According to r²SCAN on r²SCAN+rVV10 geometries, a Zr atom (in Cl3Zr; bonded to 3 Cl, and to 2 O of the surface) of the adsorbed product of the step ZrCl4 → ZrCl3* + Cl* on bare monoclinic HfO2(-111) (coverage 0.76 per nm²) (remark: the product may have lower forms) has a Bader charge on Zr in the ground state of 2.45 e, a Bader charge on core-ionised Zr, counting the hole's positive charge of 2.41 e and a core-hole-induced increase in the adsorbate's Bader electron count (overestimates CT) of 0.47.